Si: silicon with 2 Cu and 1 H added, in charge state −1, structure 1338ae | PBEsol | energy from the start: 0.34 eV